compound  symmetry  system  method  remark  result
antimony atom replacing sulfur in a free-standing GaS monolayer  -  -  r2SCAN+rVV10  a lower bound, as the guest's own compounds aren't counted; not checked against measurements  formation enthalpy of the neutral defect in the Ga-rich limit, with the Sb chemical potential set by solid Sb 1.42 eV; formation enthalpy of the neutral defect in the S-rich limit, with the Sb chemical potential set by solid Sb 2.89 eV
N vacancy close to the SiO2/GaN interface for the two polar orientations of GaN  -  3.2 Å into the GaN from interface 2, the N face, (000-1), of GaN against SiO2, at a site bonded to 4 Ga  r²SCAN  one site in one model; a metastable level in HSE06; not converged with the cell's size; the same calculation in HSE06 missed its lab check  thermodynamic charge transition level ε(+3/+2) referenced to the GaN valence band maximum 0.35 eV; thermodynamic charge transition level ε(+2/+1) referenced to the GaN valence band maximum 0.25 eV
amorphous In-Ga oxide (In:Ga = 1:1)  -  In atom (neighbours O at 2.04, 2.14, 2.17 and 2.51 Å; H at 1.73 Å; nearest metal Ga at 3.22 Å; 1.73 Å from the defect) at an O vacancy holding two H (charge 0; as two H on metals; the missing O was bonded to 2 In and 1 Ga; nearest metals Ga at 1.7 Å, In at 2.2 Å, In at 2.2 Å, In at 3.6 Å and Ga at 3.7 Å)  r²SCAN  such values missed their lab check, which had only other elements; a learned potential made the glass  C_Q(¹¹⁵In) -442 MHz; EFG asymmetry parameter η 0.23
α-In2Se3-type Al2Te3 monolayer  -  uniform polarization reversal at fixed lattice, starting with the fourfold metal below and sixfold above, s is the path length over all atoms  r2SCAN+rVV10  not checked against measurements  E(s) − E(0) at s = 0.28 Å 5.9 meV per 5-atom cell; E(s) − E(0) at s = 0.56 Å 20.9 meV per 5-atom cell; E(s) − E(0) at s = 0.84 Å 41.9 meV per 5-atom cell; E(s) − E(0) at s = 1.14 Å 64.8 meV per 5-atom cell; E(s) − E(0) at s = 1.44 Å 88.7 meV per 5-atom cell; E(s) − E(0) at s = 1.75 Å 109.5 meV per 5-atom cell
Bi-substituted Si3Ge (P-4m2, 1.04% of Si atoms replaced, dopant density 3.8×10²⁰ cm⁻³)  -  ordered alloy, periodic array of neutral dopants, site beside 2 Si and 2 Ge, at the undoped r2SCAN lattice, site symmetry mm2, no spin-orbit coupling  HSE06 on r2SCAN geometries  this method missed its lab check; another form is close in energy, and other methods may prefer it; the sampled k-points may miss some valleys  m*_opt (undoped host + jellium, same electron concentration) 0.419 m0; unscreened plasma energy ħω_p of the undoped host at the same electron density in jellium 1.11 eV
α-cristobalite SiO2(101) surface with 2.4 OSi(CH3)3 and 2.4 OH groups per nm²  -  C atom (in a molecule with no bond to the surface; bonded to 4 C; one of 2 alike) of intact adsorbed 2,2,6,6-tetramethyl-3,5-heptanedione (enol), coverage 0.61 per nm²  HSE06 ΔSCF on r2SCAN+rVV10 geometries  not checked against measurements; one of several forms of this termination  core-level C 1s binding-energy shift (relative to C bonded to 4 C in gaseous Hthd, a mean over 2 such atoms) -0.35 eV
MoC  P-6m2  Os_C  RPBE on r2SCAN geometries  not checked against measurements  defect formation energy of dissolved Os, carbon chemical potential from diamond, Os from its bulk 7.17 eV
freestanding HfO2 membrane with (-111) faces and 6 cation layers, derived from the monoclinic P21/c polymorph  -  with 2 H2O taken up on each face, doped with 2 N for O and 1 O vacancy per 44 Å² cell, dopants in the second cation layer  r2SCAN+rVV10  this method missed its lab check  energy of segregation from the center of the slab (negative if exothermic) -0.038 eV per N
TiTaN2  I41/amd  Si_i, an ordered alloy  RPBE on r2SCAN geometries  not checked against measurements; it pushes an atom of N off its site  solution energy of Si relative to bulk Si 7.64 eV
a-InGaZnO (In:Ga:Zn = 5:1:6)  -  Zn atom (neighbours O at 1.92, 2.02 and 2.04 Å; H at 1.63 Å; nearest metal Zn at 2.91 Å; 1.63 Å from the defect) at interstitial H (charge -1; as H on metal; nearest metals Zn at 1.6 Å, Zn at 1.9 Å, In at 2.0 Å, Zn at 2.2 Å and In at 3.4 Å)  r²SCAN  not checked against measurements; a learned potential made the glass; usually not the lowest form at this charge; without the cell's charged background, about 0.2 eV higher per unit of positive charge; with the core hole its sign may differ  initial-state Zn 1s core-level shift (CLS) from the mean Zn binding energy in the defect-free film 0.76 eV; initial-state contribution to the Zn 1s binding energy shift, referenced to the same atom with no defect present 0.52 eV
Si-I  -  Pt_Si–S_Si, charge 0, spin 1, about C3v symmetry, nucleus: Si with 4 Si at 2.35 to 2.36 Å, 6.05 Å from the atom with the most spin, mean of 3 alike  PBEsol on HSE06 geometries  the ground state is unsure; a mean over unlike nuclei or directions; not a gapped ground state in this method; sensitive to the k-mesh; rough, as it's sensitive to the k-mesh; the isotropic part lacks core polarization  ²⁹Si Fermi contact term -4.21 MHz; axial component b of the ²⁹Si hyperfine tensor (A∥ = a + 2b) -0.58 MHz
HfZrO4  Pc  Fe_Hf, net spin 4 μB at charge +2 and 5 μB at charge +1, in a metastable form at charge +2  HISS  the same atoms are lower as another defect; may be a broken-symmetry spin state; the spin is unsure; such values missed their lab check  classical (Franck-Condon) emission energy for radiative electron capture at charge +2 4.21 eV